Calculated properties

Calculations on the reaction Hf(CH3O)(MeCp)2(NH3)* → Hf(CH3O)(MeCp)2(NH2)* + H* on Hf/N-terminated HfN(100) with harmonic transition-state theory on optB88-vdW//rev-vdW-DF2 (remark: the same calculation in rev-vdW-DF2 missed its lab check on barriers) yield a 200 °C forward rate constant, log10(k/s⁻¹) of 8.2, a 300 °C forward rate constant, log10(k/s⁻¹) of 9.0, a 400 °C forward rate constant, log10(k/s⁻¹) of 9.5 and a log10(k_rev/s⁻¹) at 300 °C, per site at unit coverages of -7.6. With PBEsol, we obtain for one Ti adatom at the A step of Mg(0001), the step with a square microfacet (remark: the same calculation in r2SCAN+rVV10 missed its lab check on metal adatoms; the adatom is metastable, as it's lower once it enters or rearranges the surface) an adsorption energy at the step foot, relative to the free atom (negative = bound) of -3.393 eV. Calculations on a complex of F incorporated on the C sublattice and vanadium incorporated on the Si sublattice in 4H-silicon carbide (4H polytype, charge -1, spin 3/2, on the hexagonal site of Si and the quasi-cubic site of C, about Cs symmetry, nucleus: Si with 3 C at 1.86 to 1.93 Å, 2.77 Å from the atom with the most spin, mean of 2 alike) with r2SCAN on HSE06 geometries yield a Voronoi spin population of the atom of 0.139 electrons. With r2SCAN+rVV10, we obtain for the reaction O-WCl3(OH)* + H2O → O-WCl2(OH)2* + HCl (co-reactant's ligand exchange; following O-H* + WCl5 → O-WCl4* + HCl and then O-WCl4* + H2O → O-WCl3(OH)* + HCl; the grafted W is bonded to one O and one OH of the surface) on α-cristobalite SiO2(101) with single silanols (one OH per surface Si) at 4.9 per nm² (1.63 nm² surface cell) a length of the newly formed W-O bond in the product of 1.94 angstrom and a length of the newly formed H-O bond in the product of 0.97 angstrom. With harmonic transition-state theory on optB88-vdW//rev-vdW-DF2, we obtain for the reaction SiHC(CH3)(NCH3)2* → Me-amd* + SiH* on Co(0001) (Me-amd: N,N'-dimethylacetamidinate) (remark: the same calculation in rev-vdW-DF2 missed its lab check on barriers; the saddle has no imaginary mode on a rigid slab) a 200 °C forward rate constant, log10(k/s⁻¹) of 12.0, a 300 °C forward rate constant, log10(k/s⁻¹) of 12.1, a 400 °C forward rate constant, log10(k/s⁻¹) of 12.2 and a log10(k_rev/s⁻¹) at 300 °C, per site at unit coverages of -3.6. With HSE06, we obtain for monoclinic (P21/c) ZrO2 with Al on 12.5% of the cation sites and compensating vacancies on 3.12% of the O sites, with the dopants clustered on neighbouring sites (stress-free, Zr28Al4O62 cell) (remark: not checked against measurements) a shortest edge length of the pseudo-cubic unit cell of 5.122 angstrom, a pseudocubic lattice parameter bpc, with apc ≤ bpc ≤ cpc of 5.135 angstrom and a max(apc, bpc, cpc) of 5.294 angstrom. Calculations on a Zn atom (bonded to 3 O; 3.67 Å from the defect) at an O vacancy (charge 0; the missing O was bonded to 2 Ga and 1 Zn; nearest metals Ga at 1.5 Å, Ga at 1.6 Å, Zn at 2.3 Å, Zn at 3.3 Å and Ga at 3.6 Å) in amorphous GaZnO_x (Ga/Zn = 1/1) with HSE06 on r2SCAN geometries (remark: such values missed their lab check; a learned potential made the glass) yield an electric quadrupole interaction constant C_Q(⁶⁷Zn) of 56.2 MHz. Calculations on the aqueous conversion of [In(C5H8NO2)(H2O)4]²⁺ (octahedral, singlet, ligand bound by 1 amine N and 1 carboxyl O) to [In(C5H9NO2)(OH)(H2O)5]²⁺ (pentagonal bipyramidal, singlet, ligand bound by 1 carboxyl O, protonated at amine N) (balanced by liquid water; ligand, in any protonation state: L-prolinate) with PBE0-D3(BJ)/SMD//B3LYP-D4 with no outer waters (remark: not checked against measurements) yield a standard ΔG at 25 °C of 27.6 kJ mol⁻¹. Calculations on an O atom (neighbours Ga at 1.86 Å (which has 4 O), Zn at 2.01 Å (4 O), Zn at 2.06 Å (4 O), Zn at 2.15 Å (4 O); 2.42 Å from the defect) at an O vacancy (charge +2; the missing O was bonded to 2 Ga and 1 Zn; nearest metals Zn at 1.9 Å, Ga at 2.5 Å, Ga at 2.8 Å, Ga at 2.8 Å and Ga at 3.2 Å) in amorphous Ga-Zn oxide (Ga:Zn = 2:1) with r2SCAN (remark: not checked against measurements; a learned potential made the glass; without the cell's charged background, about 0.2 eV higher per unit of positive charge; with the core hole its sign may differ) yield an initial-state O 1s core-level binding energy shift relative to the O average in the defect-free film of 0.69 eV and an initial-state ΔBE(O 1s) vs. the same atom without the defect of 0.55 eV. With optB88-vdW//rev-vdW-DF2, we obtain for the reaction cyclo[CH2CH2CH2CH2CH2CH2CH2CH2]* → cyclo[CH2CH2CH2CH2CH2CH2CH2CH]* + H* on Al/Cu-terminated η2-CuAl(001) (axes b < c < a) (remark: not checked against measurements) an energy of reaction with all species adsorbed separately of -0.06 eV. With binary-encounter-Bethe (BEB) theory on G0W0 levels//ωB97X-D3(BJ), we obtain for gaseous GeMeEt (name: ethyl(methyl)germanium) (remark: not checked against measurements) an electron-impact ionization rate constant (Maxwellian EEDF, Te = 2 eV) of 6.9e-16 m³/s, an electron-impact ionization rate constant (Maxwellian EEDF, Te = 3 eV) of 4.4e-15 m³/s, an electron-impact ionization rate constant (Maxwellian EEDF, Te = 5 eV) of 2.4e-14 m³/s and an electron-impact ionization rate constant (Maxwellian EEDF, Te = 10 eV) of 1.1e-13 m³/s. Calculations on Ga impurity in orthorhombic rhodium silicide (#62) (Δμi ≤ 0 and vacancy E_f ≥ 0 as the only bounds on the rich limits, no limits from other compounds) with r2SCAN (remark: this method missed its lab check) yield an equilibrium activation energy Q for diffusion via Si vacancies in the Rh-rich limit, measured from its lowest-energy site of 2.18 eV and an equilibrium Ea for Si-vacancy-assisted diffusion from the ground-state site, Si-rich of 3.87 eV. With r2SCAN+rVV10 on rev-vdW-DF2 geometries, we obtain for an ordered monolayer of the carboxylic acid C12H22O2 (R-COOH → RCOO* + H*, R = undec-10-enyl, H* on a surface anion) on bare rutile SnO2(110) (3.11 molecules per nm², 2 per cell) (remark: this kind of calculation missed its lab check; sensitive to the slab's thickness; such changes were mostly too negative) a change in work function after coating, taken as the vacuum-level step with band bending neglected of -1.71 eV. Calculations on MeSH adsorbed on Si(111), with one H on each top Si atom (undissociated, 0.87 molecules/nm²) with r2SCAN+rVV10 yield a deformation energy of the surface of 0.01 eV, an adsorbate strain energy (distortion/interaction analysis) of 0.00 eV, an interaction energy of the deformed adsorbate and surface of -0.21 eV, a dispersion component of the adsorption energy from the nonlocal correlation functional of -0.14 eV, a change in vibrational zero-point energy (ZPE) due to adsorption of 0.01 eV and a highest harmonic ν̃ of the adsorbate of 3138 1/cm. With HSE06 + transition-state theory with a kT/h prefactor, we obtain for an O vacancy near the Si(001)/SiO2 boundary (model no. 3) (5.7 Å into the amorphous SiO2 from interface 1, total charge 0, reaction: Si-Si + H2O → Si-OH + H-Si) (remark: one path at one site in one model; not checked against measurements) a log10 of the forward rate constant (s⁻¹) from the ZPE-corrected barrier at 125 °C of -2.0, a log10 of the forward rate constant (s⁻¹) from the ZPE-corrected barrier at 400 °C of 4.3, a log10 k_−1 (k_−1 in s⁻¹, reverse step, ZPE-corrected) at 125 °C of -26.4 and a log10 k_−1 (k_−1 in s⁻¹, reverse step, ZPE-corrected) at 400 °C of -10.1. Calculations on the reaction Mo(PF3)2* → Mo(PF3)* + PF3* on Mo/Si-terminated tetragonal MoSi2(110) with rev-vdW-DF2 (remark: this method missed its lab check; a ligand is bound by another atom than usual; no saddle was found on the path) yield a forward barrier on the proposed reaction coordinate, measured from the adsorbed reactant of 0.13 eV.